Computed values

We ran MACE-MPA-0 (machine-learned potential) on monoclinic C3GeSi6Sn2 in Cm, monoclinic and found that its mean atomic volume is 17.3 Å^3/atom. When GaP (zinc-blende, F-43m) is measured, the surface energy is 1.9 J/m² ((110) face). When the (0001) surface of GaP in R-3m (18.9 Å film) is calculated with LDA, the E_surf is 1.71 J m-2. We ran PBE on a neutral oxygen vacancy (site 3 of 4) in tetragonal ordered Ba0.5Sr0.5TiO3 in P4mm, tetragonal (30-atom supercell) and found that its mean radial displacement of the defect's first coordination shell (positive outward) is 0.138 Å and its maximum atomic displacement in the host lattice is 0.188 Å. We ran r²SCAN on fluorine on the oxygen site in a sheet of tin(II) oxide (SnO) (25% F doping) and found that its density of states within about 0.4 eV of the Fermi energy is 0.372 states/eV per atom. Measurements on AgCrSe2 (R3m) find a = 3.691, c = 21.22 Å. When rhombohedral silver chromium diselenide (AgCrSe2) in R3m, rhombohedral is calculated with r²SCAN, the unit-cell edge length a is 3.728 Å and the cell length c is 21.09 Å. When neutral interstitial hydrogen in β-trisilicon tetranitride in P6_3/m, hexagonal (28-atom supercell, Si-rich conditions) is calculated with PW91 (remark: doubtful: it includes the strain energy of another functional's geometry), the defect formation enthalpy ΔH_f is 3.73 eV. When neutral antisite tellurium on the selenium sublattice in hexagonal ordered Ta0.5Nb0.5SeTe in P-6m2, hexagonal (24-atom supercell, referenced to the pure elements) is calculated with PBEsol (remark: doubtful: it includes the strain energy of another functional's geometry), the defect formation enthalpy ΔH_f is 0.60 eV. We ran r²SCAN on rhombohedral CdLi4P2(11-20) surface in R-3m, rhombohedral (4.4 Å thin film) (remark: doubtful: it includes the strain energy of another functional's geometry) and found that its E_surf is 0.50 J m-2. We ran PBE+D3(BJ) on monoclinic S6Sn2Ti in C2/m, monoclinic and found that its unit-cell edge length a is 18.79 Å, its lattice parameter b is 3.571 Å, its cell length c is 5.708 Å, its D_calc is 4.144 g cm⁻³, its mean NN distance is 2.500 Å and its conventional unit-cell parameter β is 91.09 degrees. In the lab, bulk Bi2GeTe4 (R-3m) shows a band gap of 0.2 eV (0 K). When a 2D sheet of rhombohedral Bi2GeTe4 in R-3m, rhombohedral (1L) is calculated with r2SCAN+rVV10, the theoretical lowest direct band-gap energy E_dir is 1.365 eV. When orthorhombic NbO5Ta(100) surface in Pmn2_1, orthorhombic (9.5 Å thin film) is calculated with PBEsol (remark: doubtful: it includes the strain energy of another functional's geometry), the E_surf is 0.83 J m-2. We ran SevenNet-0 (machine-learned potential) on tetragonal LuS4V in I4_1/amd, tetragonal and found that its formation energy from the elements is -1.08 eV/atom.